First-principles data

Calculations on a CuAl7(0 1 0) slab [#65] (slab thickness = 17.3 Å) with GGA-PBE yield a mean distance to the nearest neighbour of 2.715 Å, a distance between the film's outermost nuclei of 16.86 Å and a shortest distance between two atoms of 2.637 Å.

With GGA-PBE, we obtain for a sheet of SnGeH (H → F in the outermost H layer) a mean distance to the nearest neighbour of 2.124 Å, a height between the outermost atoms of 7.989 Å and a distance from a replaced site to the nearest atom of the rest of the film of 1.938 Å.

Calculations on a sheet of PbSiCSn [#25] (2L) with rev-vdW-DF2 yield a mean distance to the nearest neighbour of 2.212 Å, a height between the outermost atoms of 13.35 Å and a mean spacing of the layers of 8.552 Å.

Calculations on the (100) surface of NaNO2 [Imm2] (7.1 Å film) with GGA-PBEsol yield a mean distance to the nearest neighbour of 1.536 Å, a distance between the film's outermost nuclei of 5.452 Å and a shortest distance between two atoms of 1.258 Å.

Calculations on a Ga2Al3As4Sb(11-20) slab [#160] (slab thickness = 8.3 Å) with GGA-PBE yield a mean distance to the nearest neighbour of 2.492 Å, a distance between the film's outermost nuclei of 7.354 Å and a shortest distance between two atoms of 2.458 Å.

Calculations on a zinc-blende cadmium selenide(1 1 0) slab [#216] (slab thickness = 13.1 Å) with GGA-PBE yield a mean distance to the nearest neighbour of 2.635 Å, a distance between the film's outermost nuclei of 11.32 Å and a shortest distance between two atoms of 2.610 Å.

With GGA-PBE, we obtain for a cadmium metastannate(1 0 0) slab [#12] (slab thickness = 17.4 Å) a mean distance to the nearest neighbour of 2.095 Å, a distance between the film's outermost nuclei of 16.41 Å and a shortest distance between two atoms of 2.019 Å.

Calculations on the (100) surface of Ag2HgSiTe4 [I-42m] (6.3 Å film) with r²SCAN yield a mean distance to the nearest neighbour of 2.571 Å, a distance between the film's outermost nuclei of 6.381 Å and a shortest distance between two atoms of 2.441 Å.

With PBE+D3(BJ), we obtain for a sheet of ZrSeTe [#156] (5L) a mean distance to the nearest neighbour of 2.750 Å, a height between the outermost atoms of 28.84 Å and a mean spacing of the layers of 6.352 Å.

With GGA-PBE, we obtain for the (001) surface of W2MoSi6 [Immm] (9.7 Å film) a mean distance to the nearest neighbour of 2.572 Å, a distance between the film's outermost nuclei of 7.976 Å and a shortest distance between two atoms of 2.533 Å.

With GGA-PBEsol, we obtain for a ZrSiC2(11-20) slab [#156] (slab thickness = 6.6 Å) (remark: doubtful: the cells may differ in a second way, such as a distortion that only some of them made, so their differences needn't come from the stated change) a mean distance to the nearest neighbour of 1.935 Å, a distance between the film's outermost nuclei of 5.018 Å and a shortest distance between two atoms of 1.770 Å.

With GGA-PBEsol, we obtain for a cupric oxide(1 0 1) slab [#131] (slab thickness = 5.0 Å) a mean distance to the nearest neighbour of 1.837 Å, a distance between the film's outermost nuclei of 3.490 Å and a shortest distance between two atoms of 1.811 Å.

Calculations on a gamma-CuTi-type TiAg(1 0 0) slab (slab thickness = 5.7 Å) with GGA-PBEsol yield a mean distance to the nearest neighbour of 2.722 Å, a distance between the film's outermost nuclei of 4.266 Å and a shortest distance between two atoms of 2.637 Å.

With GGA-PBE, we obtain for a Sr3CrN3(0001) slab [#176] (slab thickness = 10.5 Å) (remark: doubtful) a mean distance to the nearest neighbour of 2.116 Å, a distance between the film's outermost nuclei of 7.843 Å and a shortest distance between two atoms of 1.727 Å.

With GGA-PBE, we obtain for a SnSTe(0 0 1) slab [#216] (slab thickness = 5.6 Å) a mean distance to the nearest neighbour of 2.684 Å, a distance between the film's outermost nuclei of 2.881 Å and a shortest distance between two atoms of 2.534 Å.

Calculations on the (100) surface of WGeSi [I4mm] (4.9 Å film) with GGA-PBEsol yield a mean distance to the nearest neighbour of 2.511 Å, a distance between the film's outermost nuclei of 3.558 Å and a shortest distance between two atoms of 2.419 Å.